CHCHCHCCH* on the Si-terminated hexagonal MoSi$_{2}$(10-11) surface; rev-vdW-DF2 (remark: this method missed its lab check); formation energy ΔE$_{f}$ with respect to gaseous CH$_{4}$ and H$_{2}$: 5.01 eV
NH2 adsorbed on Si-terminated CoSi2(111); optB88-vdW//rev-vdW-DF2 (remark: the same calculation in rev-vdW-DF2 missed its lab check); formation energy ΔE$_{f}$ with respect to gaseous NH$_{3}$ and H$_{2}$: -0.85 eV
atomic C adsorbed on Ru(0001) precovered with 3.9 CN per nm², 1.02 nm² cell; optB88-vdW//rev-vdW-DF2 (remark: the same calculation in rev-vdW-DF2 missed its lab check on clean surfaces); formation energy ΔE$_{f}$ with respect to gaseous CH$_{4}$ and H$_{2}$: 1.63 eV; adsorption energy penalty vs. the clean surface (positive = weaker binding): 0.47 eV
SiN(CH$_{3}$)$_{2}$ on Mo(110); r²SCAN+rVV10//rev-vdW-DF2 (remark: the same calculation in rev-vdW-DF2 missed its lab check); energy of formation from CH$_{4}$(g), NH$_{3}$(g), SiH$_{4}$(g) and H$_{2}$(g): -0.18 eV
substitutional nitrogen impurity (N_O) in an amorphous oxide of In and Ga in the atomic ratio 1:5, at an O site originally bonded to Ga at 1.89 Å, Ga at 1.93 Å, Ga at 2.06 Å, Ga at 2.28 Å, Fermi level at the conduction band minimum, against ½N2 and ½O2; hybrid DFT (HSE06) (remark: a learned potential made the glass; not checked against measurements, and a related check on crystals missed; one site in one model; includes a lasting rearrangement of the glass); energy of formation for charge state +1: 6.55 eV
substitutional Cl at the O site in low-density amorphous InGaZnO$_{4}$ (ρ = 5.24 g/cm³), at an O site originally bonded to Ga at 1.81 Å, Ga at 1.86 Å, Zn at 2.00 Å, Fermi level at the conduction band minimum, against ½Cl2 and ½O2; DD-PBE0 (remark: a learned potential made the glass; not checked against measurements; one site in one model; the ion has left its site, so it's more like an interstitial near a neutral vacancy); energy of formation for charge state -1: 2.23 eV
Me-amd adsorbed on Al/Sc-terminated Al3Sc(111), Me-amd: N,N'-dimethylacetamidinate; optB88-vdW//rev-vdW-DF2 (remark: the same calculation in rev-vdW-DF2 missed its lab check); energy of formation from CH$_{4}$(g), NH$_{3}$(g) and H$_{2}$(g): 2.52 eV
interstitial O in amorphous In-Zn-O with an In/Zn atomic ratio of 1/1, at a site where it rests at charge 0 as a peroxide ion, with O bonded to Zn at 2.01 Å, Zn at 2.09 Å, In at 2.22 Å, and O bonded to In at 2.15 Å, In at 2.46 Å, Fermi level at the conduction band minimum, against ½O2; hybrid DFT (HSE06) (remark: a learned potential made the glass; not checked against measurements, and a related check on crystals missed; one site in one model); energy of formation for charge state 0: 0.83 eV; energy of formation for charge state -2: -0.75 eV
one H sitting in an O vacancy of amorphous Ga-Zn oxide having Ga:Zn = 1:2, mean over sites, Fermi level at the conduction band minimum, against ½O2 and ½H2; DFT (r2SCAN) (remark: a learned potential made the glass; not checked against measurements); energy of formation for charge state +1: 3.40 eV
O interstitial in amorphous In-Ga-Zn-O (In:Ga:Zn = 3:1:1), at a site where it rests at charge 0 as a peroxide ion, with O bonded to In at 2.19 Å, In at 2.24 Å, and O bonded to Zn at 2.05 Å, In at 2.21 Å, In at 2.22 Å, Fermi level at the conduction band minimum, against ½O2; HISS (remark: a learned potential made the glass; not checked against measurements, and a related check on crystals missed; one site in one model); energy of formation for charge state 0: 0.83 eV; energy of formation for charge state -2: -1.25 eV
interstitial H in amorphous In-Ga-Zn oxide (In:Ga:Zn = 2:1:3), mean over 6 sites with 2 Zn around the site, Fermi level at the conduction band minimum, against ½H2; hybrid DFT (HSE06) (remark: a learned potential made the glass; not checked against measurements); defect formation energy ΔE$_{f}$(q = -1) with q = -1 limited to hydride geometries: 1.17 eV
substitutional fluorine impurity (F_O) in an amorphous oxide of In and Ga in the atomic ratio 1:1, at an O site originally bonded to Ga at 1.90 Å, Ga at 1.92 Å, In at 2.24 Å, Fermi level at the conduction band minimum, against ½F2 and ½O2; DD-PBE0 (remark: a learned potential made the glass; not checked against measurements; one site in one model; may include the glass's own relaxation); energy of formation for charge state +1: -0.43 eV; energy of formation for charge state -1: 0.14 eV
B adatom on Rh(111) precovered with 13.9 F atoms per nm², 1.01 nm² cell; r²SCAN+rVV10//rev-vdW-DF2 (remark: the same calculation in rev-vdW-DF2 missed its lab check on clean surfaces; the slab's lower magnetic state isn't used); formation energy ΔE$_{f}$ with respect to gaseous BH$_{3}$ and H$_{2}$: 0.36 eV; adsorption energy penalty vs. the clean surface (positive = weaker binding): 1.79 eV
Si-terminated C49-TiSi$_{2}$(021) slab (cell edges a < c < b) with adsorbed HCO; r²SCAN+rVV10//rev-vdW-DF2 (remark: the same calculation in rev-vdW-DF2 missed its lab check); energy of formation from CH$_{4}$(g), H$_{2}$O(g) and H$_{2}$(g): 1.45 eV
CH$_{3}$CH$_{2}$CH$_{2}$C on the Al-terminated (001) surface of θ-phase CuAl$_{2}$; optB88-vdW//rev-vdW-DF2 (remark: the same calculation in rev-vdW-DF2 missed its lab check); formation energy ΔE$_{f}$ with respect to gaseous CH$_{4}$ and H$_{2}$: 2.46 eV
interstitial F in amorphous Ga2O3, at a site where it rests at charge -1 as a fluoride ion, with F bonded to Ga at 1.83 Å, Ga at 2.23 Å, Fermi level at the conduction band minimum, against ½F2; hybrid DFT (HSE06) (remark: a learned potential made the glass; not checked against measurements; one site in one model); energy of formation for charge state -1: -4.01 eV